With r2SCAN meta-GGA, we obtain for PtCaGe (P2₁3) a ΔHf of -0.94 eV per atom.
With r2SCAN meta-GGA, we obtain for Cu₄Ru₂La₃ (C2/m) a ΔHf of -0.12 eV per atom.